When Fe3Ni2 in C2/m (+2.4% biaxial strain in the (100) plane) is calculated with DFT-r2SCAN, the largest spin moment on one atom is 2.832 μB. In the lab, unstrained Fe0.6Ni0.4 (alloy, Fm-3m) shows an ordered moment of 2.44 μB (polycrystal, for Fe, 298 K, disordered, neutron scattering).
When hexagonal gadolinium sesquioxide in P-3m1 (+2.4% uniaxial strain along [0001]) is calculated with PBEsol+U, the largest spin moment on one atom is 6.996 μB.